| crystal | case | method | remark | result |
|---|---|---|---|---|
| clean W(110) | tricarbonyl(cycloheptatriene)molybdenum adsorbed on a full inhibitor layer of butylphosphonic acid (bound by BuPO3H2 → PC4H10O3* + ½ H2; 5.4 per nm²), slab cell with a surface area of 1.48 nm² | optB88-vdW//r²SCAN+rVV10 | not checked against measurements | molecular adsorption energy, E(surface + molecule) − E(surface) − E(molecule) -0.81 eV |
| amorphous HfO₂ surface bearing 6.7 OH groups per nm² | inhibitor layer of benzoic acid (bound by PhCOOH + OH* → C7H5O2* + H2O), slab cell with a surface area of 1.19 nm² | ωB97M-V//r²SCAN+rVV10 | r2SCAN+rVV10 missed its lab check on layers' densities and losses; one patch of a glass that a learned potential made | saturation uptake per unit area, until sites run out or further molecules gain over 1.0 eV less than the first 5.0 molecules per nm² |
| bare TiN(100) | trihydrido(trimethylamine)aluminium adsorbed on a full inhibitor layer of aniline (bound by aniline → C6H6N* + ½ H2; 4.5 per nm²), 1.78 nm² cell, gas at 10 Pa | transition-state theory on rev-vdW-DF2//r²SCAN+rVV10 | not checked against measurements; its electronic state is in doubt; with estimated vibrations | log10(equilibrium coverage) of the molecularly adsorbed species at 250 °C, as a fraction of sites and with reactions neglected -10.2 |
| SiO₂ (amorphous, dried, strained exposed Si, 1.4 free OH/nm²) | reaction C6H6N* + H2 → aniline + H* at a full inhibitor layer of aniline (bound by aniline → C6H6N* + H*; 1.4 per nm²), 1.45 nm² supercell, gas pressure 10 Pa | transition-state theory on HSE06-D3(BJ)//r²SCAN+rVV10 | r2SCAN+rVV10 missed its lab check on layers' densities and losses; a higher saddle may lie on the way; a lower path may exist; one patch of a glass that a learned potential made; the slab has a lower form | log10 of the net rate per site in s⁻¹ at 150 °C, ignoring competing reactions -24.2; log10 of the net rate per site in s⁻¹ at 250 °C, ignoring competing reactions -19.0; log10 of the net rate per site in s⁻¹ at 350 °C, ignoring competing reactions -15.5; log10 of the net rate per site in s⁻¹ at 450 °C, ignoring competing reactions -13.0 |